Simulation summary

When the transition state in the aqueous cleavage of the In-N bond of In(OH)2(H2O)-NH2 (a cluster model of InN) by acid hydrolysis with H3O⁺ (3 further explicit waters, etchant at 1 mol/L, hydrolysis; at this point: In-N breaks) is calculated with ωB97M-V/SMD//B3LYP-D4, the In-N Wiberg bond order (bond to the leaving group) is 0.11, the q_IAO(central In) is 1.62 e and the q_IAO(leaving N) is -0.84 e.
When gaseous IrH(SiHCl2)(EtCp) is calculated with ωB97X-D3(BJ), the dipole moment μ is 3.19 D.